| Crystal | System | Theory | Remark | Result |
|---|---|---|---|---|
| 4H-SiC(0001), with one OH on each top Si atom | ordered monolayer of the silanetriol C8H20O3Si (O-H* + R-Si(OH)3 → O-Si(OH)2R* + H2O, R = octyl), 4.88 molecules per nm², 2 per cell | BEEF-vdW on rev-vdW-DF2 geometries | not checked against measurements; on the hexagonally stacked one of this polytype's two terraces; the silanes aren't cross-linked | reaction energy per molecule relative to the uncoated surface and gas-phase molecules (negative = favorable) 0.28 eV |
| bare Cu(100) | ordered monolayer of the amine C8H19N (R-NH2 → RNH2*, R = octyl), 4.51 molecules per nm², 2 per cell | BEEF-vdW on rev-vdW-DF2 geometries | not checked against measurements; not every molecule is bonded to the surface | reaction energy per molecule relative to the uncoated surface and gas-phase molecules (negative = favorable) -0.99 eV |
| clean TiO2 anatase (101) | ordered monolayer of the carboxylic acid C19H38O2 (R-COOH → RCOO* + H*, R = octadecyl, H* on a surface anion), Γ = 3.45 molecules nm⁻², 2/cell | r²SCAN+rVV10 on rev-vdW-DF2 geometries | not checked against measurements | reaction energy per molecule relative to the uncoated surface and gas-phase molecules (negative = favorable) -2.88 eV |
| pristine (100) face of TiN | ordered monolayer of the phosphonic acid C6H7O3P (R-PO(OH)2 → RPO3* + H2, R = phenyl), Γ = 3.74 molecules nm⁻², 1/cell | BEEF-vdW on rev-vdW-DF2 geometries | not checked against measurements | reaction energy per molecule relative to the uncoated surface and gas-phase molecules (negative = favorable) -2.58 eV; work function of the bare surface 3.15 eV |
| clean W(110) | ordered monolayer of the carboxylic acid C19H38O2 (R-COOH → RCOO* + ½ H2, R = octadecyl), Γ = 3.54 molecules nm⁻², 1/cell | rev-vdW-DF2 | not checked against measurements; a carboxylate has bent over, and binds through its carbon too | reaction energy per molecule relative to the uncoated surface and gas-phase molecules (negative = favorable) -3.80 eV; grafting energy per unit area from the vapour onto the ungrafted surface (negative = favourable) -13.5 eV/nm² |
| clean alpha-Al2O3 (0001) | ordered monolayer of the carboxylic acid C5H10O2 (R-COOH → RCOO* + H*, R = butyl, H* on a surface anion), Γ = 2.56 molecules nm⁻², 1/cell | r²SCAN+rVV10 on rev-vdW-DF2 geometries | not checked against measurements | reaction energy per molecule relative to the uncoated surface and gas-phase molecules (negative = favorable) -2.82 eV |
| (001) face of bare monoclinic WO3 | ordered monolayer of the phosphonic acid C18H39O3P (R-PO(OH)2 → RPO3H* + H*, R = octadecyl, H* on a surface anion), Γ = 3.69 molecules nm⁻², 2/cell | BEEF-vdW on rev-vdW-DF2 geometries | not checked against measurements; protons moved, so the layer isn't quite the equation's product | reaction energy per molecule relative to the uncoated surface and gas-phase molecules (negative = favorable) -2.45 eV |
| (-111) face of bare monoclinic ZrO2 | ordered monolayer of the thiol C6H6S (R-SH → RS* + H*, R = phenyl, H* on a surface anion), Γ = 2.25 molecules nm⁻², 1/cell | BEEF-vdW on rev-vdW-DF2 geometries | not checked against measurements | reaction energy per molecule relative to the uncoated surface and gas-phase molecules (negative = favorable) -1.39 eV |
| bare Au(111) | ordered monolayer of the thiol C10H5F17S (R-SH → RS* + ½ H2, R = 1H,1H,2H,2H-perfluorodecyl), 2.75 molecules per nm², 1 per cell | BEEF-vdW on rev-vdW-DF2 geometries | not checked against measurements; without the metal adatoms that real thiolates bind; without the herringbone reconstruction | reaction energy per molecule relative to the uncoated surface and gas-phase molecules (negative = favorable) -0.90 eV |
| H/Ge(100)-(2×1) (1 H on each dimer atom) | ordered monolayer of the alkyne C20H38 (Ge-H* + R-C≡CH → Ge-CH=CHR*, R = octadecyl), Γ = 3.13 molecules nm⁻², 1/cell | r²SCAN+rVV10 on rev-vdW-DF2 geometries | not checked against measurements | reaction energy per molecule relative to the uncoated surface and gas-phase molecules (negative = favorable) -3.51 eV |
| bare Mo(110) | ordered monolayer of the carboxylic acid C7H6O2 (R-COOH → RCOO* + ½ H2, R = phenyl), 3.58 molecules per nm², 1 per cell | rev-vdW-DF2 | not checked against measurements; a carboxylate has bent over, and binds through its carbon too | reaction energy per molecule relative to the uncoated surface and gas-phase molecules (negative = favorable) -2.63 eV; grafting energy per unit area from the vapour onto the ungrafted surface (negative = favourable) -9.4 eV/nm² |
| bare wurtzite ZnO(10-10) | ordered monolayer of the thiol C4H10S (R-SH → RS* + H*, R = butyl, H* on a surface anion), 3.98 molecules per nm², 2 per cell | BEEF-vdW on rev-vdW-DF2 geometries | not checked against measurements | reaction energy per molecule relative to the uncoated surface and gas-phase molecules (negative = favorable) -1.85 eV |
| bare Co(0001) | ordered monolayer of the carboxylic acid C5H10O2 (R-COOH → RCOO* + ½ H2, R = butyl), 5.44 molecules per nm², 2 per cell | r²SCAN+rVV10 on rev-vdW-DF2 geometries | not checked against measurements | reaction energy per molecule relative to the uncoated surface and gas-phase molecules (negative = favorable) -1.33 eV; work function of the bare surface 5.11 eV |
| bare Ta(110) | ordered monolayer of the thiol C4H10S (R-SH → RS* + ½ H2, R = butyl), 4.35 molecules per nm², 1 per cell | r²SCAN+rVV10 on rev-vdW-DF2 geometries | not checked against measurements | reaction energy per molecule relative to the uncoated surface and gas-phase molecules (negative = favorable) -3.32 eV; work function of the bare surface 5.01 eV |
| pristine (111) face of Cu2O | ordered monolayer of the alcohol C12H26O (R-OH → RO* + H*, R = dodecyl, H* on a surface anion), Γ = 3.23 molecules nm⁻², 1/cell | optB88-vdW on rev-vdW-DF2 geometries | not checked against measurements; a non-stoichiometric surface may be more stable; protons moved, so the layer isn't quite the equation's product; includes a rearrangement of the surface | reaction energy per molecule relative to the uncoated surface and gas-phase molecules (negative = favorable) -2.52 eV |
| low-cristobalite SiO2(101) with single (non-geminal) silanols at an areal density of 4.9 nm⁻² | ordered monolayer of the aminosilane C16H34F3NSi (O-H* + R-SiMe2(NMe2) → O-SiMe2R* + HNMe2, R = 12,12,12-trifluorododecyl), Γ = 2.45 molecules nm⁻², 2/cell | r²SCAN+rVV10 on rev-vdW-DF2 geometries | not checked against measurements | reaction energy per molecule relative to the uncoated surface and gas-phase molecules (negative = favorable) -1.72 eV |
| (001) face of bare monoclinic HfO2 | ordered monolayer of the sulfonic acid C8H18O3S (R-SO3H → RSO3* + H*, R = octyl, H* on a surface anion), Γ = 3.79 molecules nm⁻², 1/cell | rev-vdW-DF2 | not checked against measurements | reaction energy per molecule relative to the uncoated surface and gas-phase molecules (negative = favorable) -3.44 eV; grafting energy per unit area from the vapour onto the ungrafted surface (negative = favourable) -13.0 eV/nm² |
| bare Ag(111) | ordered monolayer of the thiol C6H6S (R-SH → RS* + ½ H2, R = phenyl), 4.63 molecules per nm², 2 per cell | r²SCAN+rVV10 on rev-vdW-DF2 geometries | not checked against measurements; without the metal adatoms that real thiolates bind | reaction energy per molecule relative to the uncoated surface and gas-phase molecules (negative = favorable) -1.18 eV |
| bare AlN(10-10) | ordered monolayer of the thiol C18H38S (R-SH → RS* + H*, R = octadecyl, H* on a surface anion), 3.24 molecules per nm², 1 per cell | BEEF-vdW on rev-vdW-DF2 geometries | not checked against measurements | reaction energy per molecule relative to the uncoated surface and gas-phase molecules (negative = favorable) -4.08 eV |
| clean Ru(0001) | ordered monolayer of the thiol C12H23F3S (R-SH → RS* + ½ H2, R = 12,12,12-trifluorododecyl), Γ = 4.54 molecules nm⁻², 2/cell | r²SCAN+rVV10 on rev-vdW-DF2 geometries | not checked against measurements | reaction energy per molecule relative to the uncoated surface and gas-phase molecules (negative = favorable) -3.31 eV; work function of the bare surface 5.16 eV |
| bare rutile SnO2(110) | ordered monolayer of the thiol C4H10S (R-SH → RS* + H*, R = butyl, H* on a surface anion), Γ = 2.33 molecules nm⁻², 1/cell | rev-vdW-DF2 | not checked against measurements; sensitive to the slab's thickness | reaction energy per molecule relative to the uncoated surface and gas-phase molecules (negative = favorable) -2.26 eV; grafting energy per unit area from the vapour onto the ungrafted surface (negative = favourable) -5.3 eV/nm² |